First-principles data

- sphalerite ZnTe, interstitial H atom paired with substitutional Cl on the Te site, 0 charge state, C_2v configuration: RPBE at r2SCAN's lattice mean distance from H to 2 Zn neighbours (for the defect's H, 64-site cell, one k-point) 1.716 Å, mean distance from Cl to 2 Zn neighbours (for the defect's Cl, 64-site cell, one k-point) 2.409 Å